- CaAg2P2 in I4/mmm: DFT-PBE density of states within about 0.4 eV of the Fermi level 0.326 states/eV per atom
- ordered Mo3Ga0.5Al0.5 in Pm-3, Al_Ga×, 32-atom supercell: DFT (LDA) density of states within about 0.4 eV of the Fermi level 0.431 states/eV per atom
- HfZrMoN3 in P3m1, V_Hf× (site 1 of 2), 48-atom supercell: DFT (LDA) density of states within about 0.4 eV of the Fermi level 0.369 states/eV per atom
- Pb3Si3N8 in C2: DFT-PBEsol density of states within about 0.4 eV of the Fermi level 0.050 states/eV per atom
- Fe2Co3Ni3 in Pmmm: DFT-r2SCAN (remark: doubtful: the average over energy may be far from the value at the Fermi level itself, and can even change the other way) density of states within about 0.4 eV of the Fermi level 0.658 states/eV per atom
- CuZnO2 in P3m1: rSCAN density of states within about 0.4 eV of the Fermi level 0.757 states/eV per atom
- antiperovskite La3InC: DFT-PBEsol density of states within about 0.4 eV of the Fermi level 0.736 states/eV per atom
- YNi5 in P6/mmm: DFT-PBEsol density of states within about 0.4 eV of the Fermi level 1.094 states/eV per atom, spin polarisation near the Fermi level -25.92 %, largest spin moment on one atom 0.322 μB
- pyrite PdSe2: DFT-r2SCAN density of states within about 0.4 eV of the Fermi level 0.534 states/eV per atom
- Cs2TaCl6 in Fm-3m, Sb substituting for Ta, 1 in 4: DFT-r2SCAN (remark: doubtful: the average over energy may be far from the value at the Fermi level itself, and can even change the other way) density of states within about 0.4 eV of the Fermi level 0.323 states/eV per atom
- yuanjiangite (AuSn), Pd_Au, dopant: Pd, 25%: DFT (LDA) density of states within about 0.4 eV of the Fermi level 0.343 states/eV per atom
- Cu2AlInF8 in Immm: DFT-r2SCAN (remark: doubtful) density of states within about 0.4 eV of the Fermi level 0.175 states/eV per atom